Task: estimate the hybrid DFT (HSE06) result for a Ni_Mo center in 2H-MoS₂ in P6₃/mmc.
Answer: shortest Ni–S separation, defect charge 0 2.18 Å, Ni dopant offset from the lattice site at q = 0 0.56 Å, shortest Ni–S separation, defect charge -1 2.37 Å, Ni dopant offset from the lattice site at q = -1 0.04 Å, shortest Ni–S separation, defect charge -2 2.18 Å and Ni dopant offset from the lattice site at q = -2 0.61 Å